Computed values

Crystal  Theory  Remark  ΔE vs. bulk monoclinic (P21/c) [meV per cation]
bulk antipolar orthorhombic (Pbca) HfO2  one-shot HSE06 on r²SCAN+rVV10 orbitals and geometries  not checked against measurements  56.9
bulk antipolar orthorhombic (Pbca) Hf0.5Zr0.5O2  r²SCAN on r²SCAN+rVV10 geometries  not checked against measurements  40.9
bulk antipolar orthorhombic (Pbca) ZrO2  one-shot HSE06 on r²SCAN+rVV10 orbitals and geometries  not checked against measurements  54.5